Compound	Space group	Case	Method	Result
ordered BeSe0.5S0.5	I-42d, tetragonal	substitutional Cl on the S site, at the chemical potential limit most favorable to the defect	r2SCAN with HSE06 band edges	formation energy for E_F in the middle of the band gap 0.83 eV
Y4GeO8 (010) surface	Pnma, orthorhombic	terminated by O over O, Y and Y2GeO4, from the bulk band edges	r2SCAN	EA 1.8 eV